{"formula": "PbHg3Se2Te2", "sg": "Cm", "xc": "TASK", "conduction-band effective mass [m_e]": 0.26}
{"formula": "Au2S2SiTe2Zn", "sg": "C2, No. 5", "xc": "r²SCAN+SOC", "conduction-band effective mass [m_e]": 0.25}
{"formula": "I4PbTl2", "sg": "C2/m, No. 12", "xc": "r²SCAN+SOC", "conduction-band effective mass [m_e]": 0.30}
{"formula": "ordered Mg0.8Zn0.2O", "sg": "I4/m, No. 87", "xc": "LDA (VWN)", "conduction-band effective mass [m_e]": 0.33}
{"formula": "CuNaSe4SnZn", "sg": "I-4, No. 82", "xc": "HISS", "conduction-band effective mass [m_e]": 0.17}
{"formula": "ordered Ga0.2Al0.8N", "sg": "R3m, No. 160", "xc": "DFT-PBEsol", "conduction-band effective mass [m_e]": 0.38}
{"formula": "Li2MgGeTe4", "sg": "I-4", "xc": "DFT (r2SCAN)", "remark": "doubtful", "conduction-band effective mass [m_e]": 0.67}
{"formula": "BrCl5Hg4I2", "sg": "Fmm2, No. 42", "xc": "r²SCAN+D3(BJ)", "conduction-band effective mass [m_e]": 0.25}
{"formula": "AgGaMgTe3", "sg": "Cm, No. 8", "xc": "SCAN", "conduction-band effective mass [m_e]": 0.10}
{"formula": "BeMg3S3Te", "sg": "R3m, No. 160", "xc": "PBEsol+D3(BJ)", "conduction-band effective mass [m_e]": 0.31}
{"formula": "Au4S4Zr", "sg": "I-42m, No. 121", "xc": "hybrid DFT (HSE06)", "conduction-band effective mass [m_e]": 0.19}
{"formula": "KNa2P", "sg": "Pmmn", "xc": "HSE03", "conduction-band effective mass [m_e]": 0.14}
{"formula": "AlInO3", "sg": "R3m, No. 160", "xc": "MVS", "conduction-band effective mass [m_e]": 0.30}
{"formula": "AgO4PSr", "sg": "Cmcm, No. 63", "xc": "DFT (r2SCAN)", "conduction-band effective mass [m_e]": 0.43}
{"formula": "Al2InLaN4", "sg": "I-4, No. 82", "xc": "MS1", "conduction-band effective mass [m_e]": 0.24}
{"formula": "HgZn4Te5", "sg": "I-4m2", "xc": "DFT (LDA)", "conduction-band effective mass [m_e]": 0.04}
{"formula": "Cd5HgS4Te2", "sg": "P1, No. 1", "xc": "DFT (r2SCAN)", "conduction-band effective mass [m_e]": 0.10}
{"formula": "CsLuS2O8", "sg": "P-3m1", "xc": "EV93", "conduction-band effective mass [m_e]": 0.62}
{"formula": "AsGa6N5", "sg": "P31m, No. 157", "xc": "N12", "conduction-band effective mass [m_e]": 0.15}
{"formula": "AsCsTe2", "sg": "R3m, No. 160", "xc": "PBEsol+D3(BJ)", "conduction-band effective mass [m_e]": 0.12}
{"formula": "CaGaAlSe4", "sg": "Cmcm", "xc": "DFT (LDA)", "conduction-band effective mass [m_e]": 0.44}
{"formula": "Li2O4RhTl", "sg": "P2/m, No. 10", "xc": "N12", "conduction-band effective mass [m_e]": 0.79}
{"formula": "IrPSe", "sg": "P2_13, No. 198", "xc": "mBJ", "conduction-band effective mass [m_e]": 0.68}
{"formula": "ordered ZnTe0.75Se0.25", "sg": "P-43m, No. 215", "xc": "DFT (r2SCAN)", "conduction-band effective mass [m_e]": 0.12}
{"formula": "BaFGeSc", "sg": "P4/nmm, No. 129", "xc": "hybrid DFT (HSE06)", "remark": "doubtful", "conduction-band effective mass [m_e]": 1.18}
{"formula": "Cs3KAg4O4", "sg": "P1", "xc": "HLE16", "conduction-band effective mass [m_e]": 0.89}
{"formula": "Sc2TeS2", "sg": "Cc", "xc": "DFT (r2SCAN)", "remark": "doubtful", "conduction-band effective mass [m_e]": 0.46}
{"formula": "ZnCd3Se2Te2", "sg": "Cmm2", "xc": "mTASK", "conduction-band effective mass [m_e]": 0.15}
{"formula": "KGaO2", "sg": "P63/mmc", "xc": "AM05", "conduction-band effective mass [m_e]": 0.33}
{"formula": "Cu2O2ScSe2Y", "sg": "P4mm, No. 99", "xc": "r²SCAN+D3(BJ)-ATM", "conduction-band effective mass [m_e]": 1.90}
{"formula": "Al3InP2Sb2", "sg": "R3m, No. 160", "xc": "mTASK", "conduction-band effective mass [m_e]": 0.19}
{"formula": "CoH6Lu", "sg": "R-3m, No. 166", "xc": "DFT (LDA)", "conduction-band effective mass [m_e]": 0.64}